DFT results

Within an independent-particle absorption spectrum (r2SCAN, shifted to HSE06's gap), CsSbO₂ (C2/c) (remark: by direct transitions alone, 0.05 eV above the indirect gap) is found to have an optical absorption edge taken at α = 1 μm⁻¹ of 3.47 eV.

tetragonal Rb₂TeBr₆ (I4/m) was studied in r2SCAN+rVV10, where its mass density equals 4.21 g/cm^3, its energy relative to competing phases equals -83 meV per atom and its energy of cohesion equals 2.64 eV per atom.

Within r2SCAN+rVV10, HgPt₄Se₂S₃ (C2/c) is found to have a mass density of 10.15 g/cm^3 and an energy of cohesion of 4.39 eV per atom.

Within r2SCAN, LaZn₃N₃ (P6₃/m) is found to have an average electron effective mass of 0.35 m_e.

BaTl₂Bi₂S₂ (R3̄m) was studied in r2SCAN+rVV10, where its cell volume per atom equals 32.8 Å³ per atom.

Within r2SCAN+rVV10, ZrTiRh (I4mm) is found to have an energy width of the hyperbolic regime of 0.00 eV, a CIELAB chroma C*_ab of 7, a perceptual lightness L* of 84, a CIELAB red–green component of -4, a b* value of 5 and a lowest principal plasma energy of 3.15 eV.

Within LDA, rock-salt ZrN (Fm-3m) is found to have a 1/α at 30.4 nm (TDDFT) of 6.4 nm, a 1/α at 58.4 nm (TDDFT) of 8.8 nm, a TD-DFT reflectivity R at λ = 30.4 nm of 7.09 % and a TD-DFT reflectivity R at λ = 58.4 nm of 19.0 %.

tetragonal Fe₂B (I4/mcm) was studied in PBEsol, where its phonon-limited resistivity along the most conductive direction at 300 K equals 10.11 μΩ-cm, its average current spin polarisation with electron–phonon scattering alone equals 48 %, its magnitude of the mean phonon-limited current spin polarization equals 48 % and its maximum spin polarization of the phonon-limited current over all directions equals 54 %.

TbNi₂As₂ (P4/nmm) was studied in r2SCAN, where its cell volume per atom equals 15.9 Å³ per atom.

BaSmMn2O6 (P4/mmm) was studied in r2SCAN, where its cell volume per atom equals 11.6 Å³ per atom.

Within r2SCAN, AgIr₂S₄ (Fd3̄m) is found to have a mass density of 7.94 g/cm^3, an energy relative to competing phases of 20 meV per atom, an energy of cohesion of 4.56 eV per atom and a total density of states (TDOS) at E_F of 0.75 per eV per atom.

Hf₃ZrHg₅ (I4mm) was studied in r2SCAN+rVV10, where its mass density equals 14.62 g/cm^3, its energy relative to competing phases equals 24 meV per atom, its energy of cohesion equals 3.45 eV per atom and its total density of states (TDOS) at E_F equals 0.59 per eV per atom.

RbLiBeF₄ (F4̄3m) was studied in r2SCAN, of the electrons alone, at long wavelengths, where its n equals 1.319 and its linear birefringence equals 0.000.

Within r2SCAN+rVV10, Li₄ZnSi₂ (R3̄m) (wavelength: 633, thickness: 10) is found to have a lowest principal plasma energy of 0.51 eV, a plasma frequency anisotropy ω_p,mid/ω_p,max along the principal axes of 1, a transparency bandwidth above the lowest plasmon energy of 0.00 eV, a reflectivity R(λ = 633 nm) of 32 %, a Q_LSP (−ε′/ε″) at 633 nm of 0.00 and a perceptual lightness L* of 68.

Within r2SCAN+rVV10, CaTl₃O (P4/mmm) is found to have a net transport spin polarization along the majority-spin direction of 0.0 %, an RMS Fermi velocity v_F,rms of 11.21 10⁵ m/s, a smallest principal value of the plasma frequency tensor of 0.46 eV, a ρλ figure of merit of 14.4 10⁻¹⁶ Ω m², a best-axis resistivity scaling figure of merit ρ_0 × λ of 9.6 10⁻¹⁶ Ω m² and a largest principal plasma frequency of 7.81 eV.

Within the Bethe-Salpeter equation (on r2SCAN's bands), H6Si5O2F4 (P1) is found to have an E_b^BSE (lowest singlet exciton) of 1.628 eV, a splitting between the lowest singlet and the lowest bright exciton of 0.000 meV, an energy of the first non-dark singlet exciton relative to the lowest singlet of 0.000 meV, a total oscillator strength of the first bright excitonic transition of 4.37 per nm³, an oscillator strength f of the lowest-energy bright exciton, maximized over light polarization of 13.1 per nm³ and a singlet–triplet exchange splitting of the lowest exciton of 498.9 meV.